DFT results

When XeF2 on an initially clean (10-10) surface of AlN (coverage 1.08 per nm², reacted: split into Xe (on Al) and 2 × F (on Al), 2 Xe-F bonds opened) is calculated with HSE06-D3//r²SCAN+rVV10 (remark: not checked against measurements), the reactive adsorption energy relative to the gas-phase molecule (negative = exothermic) is -7.04 eV. When GaEt3 adsorbed on bare amorphous InGaZnO4 (coverage 0.86 per nm², reacted: split into GaC4H10 (on O) and C2H5 (on Ga), 1 Ga-C bond opened) is calculated with ωB97M-V//r²SCAN+rVV10 (remark: not checked against measurements; one small patch, and a learned potential made the glass; other products may be lower), the reactive adsorption energy relative to the gas-phase molecule (negative = exothermic) is -2.90 eV. We ran vdW-DF2 on SiMe3Cl adsorbed on bare β-Mo2N(001) (coverage 0.69 per nm², reacted: split into SiC3H9 (on Mo) and Cl (on Mo), 1 Si-Cl bond opened) (remark: the same calculation in r2SCAN+rVV10 missed its lab check; the surface is metastable, as it has a lower form; other products may be lower) and found that its reactive adsorption energy relative to the gas-phase molecule (negative = exothermic) is -1.27 eV. When the MoF6/α-Al2O3(0001) adsorption system, bare surface (coverage 0.73 per nm², reacted: split into MoF4 (on Al and O) and 2 × F (on Al), 2 Mo-F bonds opened) is calculated with HSE06-D3//r²SCAN+rVV10 (remark: not checked against measurements; other products may be lower), the reactive adsorption energy relative to the gas-phase molecule (negative = exothermic) is -3.86 eV. We ran r²SCAN+rVV10 on RuO4 on the bare (001) surface of TiSi2 in the C54 structure (coverage 0.64 per nm², reacted: split into RuO3 (on Si and Ti) and O (on Si and Ti), 1 Ru-O bond opened) (remark: not checked against measurements; the thin slab distorts; the surface is metastable, as it has a lower form; other products may be lower) and found that its reactive adsorption energy relative to the gas-phase molecule (negative = exothermic) is -11.06 eV. We ran rev-vdW-DF2//r²SCAN+rVV10 on Hf(NEtMe)4 adsorbed on α-cristobalite SiO2(101) with 4.9 single silanols per nm² (coverage 0.61 per nm², reacted: HfC12H34N4 (with H2 from the surface, on O)) (remark: the same calculation in r2SCAN+rVV10 missed its lab check; other products may be lower) and found that its reactive adsorption energy relative to the gas-phase molecule (negative = exothermic) is -2.73 eV. We ran r²SCAN+rVV10 on CF2 adsorbate on a fluorinated wurtzite-type ZnO(10-10) slab, 11.9 F atoms/nm² (coverage 0.75 per nm², reacted: split into CF (on O and Zn) and F (on Zn), 1 C-F bond opened) (remark: not checked against measurements; the surface is metastable, as it has a lower form; other products may be lower) and found that its reactive adsorption energy relative to the gas-phase molecule (negative = exothermic) is -2.44 eV. We ran vdW-DF2 on tricarbonyl(2,3-dimethylbutadiene)ruthenium adsorbed on W(110), with half a layer of O in threefold hollows (2×1) (coverage 0.88 per nm², reacted: split into RuC8H10O2 (on W) and CO (on W), 1 Ru-C bond opened) (remark: not checked against measurements; other products may be lower) and found that its reactive adsorption energy relative to the gas-phase molecule (negative = exothermic) is -0.30 eV. When HBr on unpassivated, bare Pt(111) (coverage 0.94 per nm², reacted: split into Br (on Pt) and H (on Pt), 1 Br-H bond opened) is calculated with RPBE (remark: the same calculation in r2SCAN+rVV10 missed its lab check), the reactive adsorption energy relative to the gas-phase molecule (negative = exothermic) is -0.90 eV. We ran r²SCAN+rVV10 on hexafluorobutadiene adsorbed on bare monoclinic HfO2(-111) (coverage 0.76 per nm², reacted: split into C4F5 (on Hf and O) and F (on Hf), 1 C-F bond opened) (remark: not checked against measurements; other products may be lower) and found that its reactive adsorption energy relative to the gas-phase molecule (negative = exothermic) is -2.99 eV. We ran HSE06-D3//r²SCAN+rVV10 on ClF3 on the 2×1 reconstructed Si(100) surface terminated by one H per dimer atom (coverage 0.85 per nm², reacted: split into Cl (on Si) and 3 × F (on Si), 3 Cl-F bonds opened) (remark: not checked against measurements; other products may be lower) and found that its reactive adsorption energy relative to the gas-phase molecule (negative = exothermic) is -10.94 eV. We ran vdW-DF2 on SiH2I2 adsorbed on bare Ru(0001) (coverage 0.99 per nm², reacted: split into Si (on Ru), 2 × H (on Ru) and 2 × I (on Ru), 2 Si-H and 2 I-Si bonds opened) (remark: the same calculation in r2SCAN+rVV10 missed its lab check) and found that its reactive adsorption energy relative to the gas-phase molecule (negative = exothermic) is -3.84 eV. When Al(CH3)3 on a clean Ta(110) slab (coverage 0.81 per nm², reacted: split into AlC2H5 (on Ta), H (on Ta) and CH3 (on Ta), 1 Al-C and 1 C-H bonds opened) is calculated with rev-vdW-DF2 (remark: the same calculation in r2SCAN+rVV10 missed its lab check; counts from the monomer, though the vapour can be largely dimers; other products may be lower), the reactive adsorption energy relative to the gas-phase molecule (negative = exothermic) is -3.27 eV. When PCl3 on unpassivated, bare Co(0001) (coverage 1.19 per nm², reacted: split into P (on Co) and 3 × Cl (on Co), 3 P-Cl bonds opened) is calculated with vdW-DF2 (remark: the same calculation in r2SCAN+rVV10 missed its lab check; other products may be lower), the reactive adsorption energy relative to the gas-phase molecule (negative = exothermic) is -4.01 eV. We ran vdW-DF2 on Cl2 on unpassivated, bare Ti(0001) (coverage 0.84 per nm², reacted: split into 2 × Cl (on Ti), 1 Cl-Cl bond opened) (remark: the same calculation in r2SCAN+rVV10 missed its lab check) and found that its reactive adsorption energy relative to the gas-phase molecule (negative = exothermic) is -7.19 eV. When BCl3 on an initially clean (110) surface of RuAl (coverage 1.00 per nm², reacted: split into BCl2 (on Ru) and Cl (on Al and Ru), 1 B-Cl bond opened) is calculated with r²SCAN+rVV10 (remark: this method missed its lab check; other products may be lower), the reactive adsorption energy relative to the gas-phase molecule (negative = exothermic) is -2.76 eV. When atomic N on the (0001) face of β-Si3N4 with 6.0 NH2 and 6.0 NH per nm² (coverage 0.67 per nm², reacted: NH (with H from the surface, on N)) is calculated with ωB97M-V//r²SCAN+rVV10 (remark: not checked against measurements; other products may be lower), the reactive adsorption energy relative to the gas-phase molecule (negative = exothermic) is -2.63 eV. We ran ωB97M-V//r²SCAN+rVV10 on O2 on Ge(100)-(2×1) bearing an OH–H pair on every dimer in the same-side (non-alternating) arrangement along the row (coverage 0.78 per nm², reacted: 2 of its O on 1 Ge, inserted into a surface bond, and in the surface 1 Ge-Ge bond opened) (remark: not checked against measurements; other products may be lower) and found that its reactive adsorption energy relative to the gas-phase molecule (negative = exothermic) is -1.72 eV. When MeOH adsorbed on bare θ-TaN(0001), ending in Ta (coverage 1.12 per nm², reacted: split into CH3O (on Ta) and H (on Ta), 1 O-H bond opened) is calculated with rev-vdW-DF2 (remark: the same calculation in r2SCAN+rVV10 missed its lab check; the surface is metastable, as it has a lower form; other products may be lower), the reactive adsorption energy relative to the gas-phase molecule (negative = exothermic) is -3.47 eV. When HI on unpassivated, bare Ir(111) (coverage 0.98 per nm², reacted: split into I (on Ir) and H (on Ir), 1 I-H bond opened) is calculated with RPBE (remark: the same calculation in r2SCAN+rVV10 missed its lab check; other products may be lower), the reactive adsorption energy relative to the gas-phase molecule (negative = exothermic) is -1.66 eV. When SiH2Cl2 adsorbed on chlorinated rutile TiO2(110), with 2.6 terminal Cl and 2.6 bridging Cl per nm² (coverage 0.87 per nm², reacted: split into SiHCl2 (on O) and H (on Cl), 1 Si-H bond opened) is calculated with r²SCAN+rVV10 (remark: not checked against measurements; depends on the slab's thickness; other products may be lower), the reactive adsorption energy relative to the gas-phase molecule (negative = exothermic) is -0.81 eV. We ran RPBE-D3//r²SCAN+rVV10 on HCl adsorbed on GaN(0001) with NH2 on 3/4 of the top Ga atoms and NH3 on the remaining 1/4 (coverage 0.95 per nm², reacted: split into Cl (unbound) and H (on N), 1 Cl-H bond opened) (remark: not checked against measurements; the slab has an unscreened polarization field; other products may be lower) and found that its reactive adsorption energy relative to the gas-phase molecule (negative = exothermic) is -1.09 eV. When HBr adsorbed on hydroxylated hexagonal La2O3(0001) with 10.0 OH per nm² (coverage 0.83 per nm², reacted: split into Br (on La) and H (on O), 1 Br-H bond opened) is calculated with rev-vdW-DF2//r²SCAN+rVV10 (remark: not checked against measurements; one of several forms of this termination; the surface is metastable, as it has a lower form; other products may be lower), the reactive adsorption energy relative to the gas-phase molecule (negative = exothermic) is -2.19 eV. When SbH3 on unpassivated, bare Cu(111) (coverage 1.14 per nm², reacted: split into SbH2 (on Cu) and H (on Cu), 1 Sb-H bond opened) is calculated with RPBE (remark: the same calculation in r2SCAN+rVV10 missed its lab check; other products may be lower), the reactive adsorption energy relative to the gas-phase molecule (negative = exothermic) is -0.93 eV.